First-principles data

When monoclinic C12H14N4O4Zn (space group #15) is calculated with HSE06 hybrid DFT, the computed electronic band gap of a single layer is 4.99 eV.
When monoclinic IrRh2Ba8 (space group #12) is calculated with r²SCAN+rVV10, the computed electronic band gap of a single layer is 0.00 eV.
We ran HSE06 hybrid DFT on triclinic YPS4 (space group #2) and found that its computed electronic band gap of a single layer is 3.32 eV.
When rhombohedral BiSiTe3 (space group #148) is calculated with HSE06 hybrid DFT, the computed electronic band gap of a single layer is 1.97 eV.
When trigonal HfTe2 (space group #164) is calculated with r²SCAN+rVV10, the computed electronic band gap of a single layer is 0.00 eV.
When orthorhombic AuPSe (space group #29) is calculated with HSE06 hybrid DFT, the computed electronic band gap of a single layer is 1.74 eV.
When Ni2P2Se3S3 (space group P1) is calculated with HSE06 hybrid DFT, the computed electronic band gap of a single layer is 2.79 eV.
We ran HSE06 hybrid DFT on trigonal ULi2I6 (space group #163) and found that its computed electronic band gap of a single layer is 2.71 eV.
When SiSe2 (space group P21/c) is calculated with r²SCAN+rVV10, the computed electronic band gap of a single layer is 2.96 eV and the computed smallest direct gap of the isolated layer is 3.16 eV.
We ran HSE06 hybrid DFT on rhombohedral LaHIBr (space group #160) and found that its computed electronic band gap of a single layer is 4.51 eV.
We ran HSE06 hybrid DFT on monoclinic AgNaCl4 (space group #14) and found that its computed electronic band gap of a single layer is 2.23 eV.
We ran HSE06 hybrid DFT on C10H18O10Sr (space group P-1) and found that its computed electronic band gap of a single layer is 5.98 eV.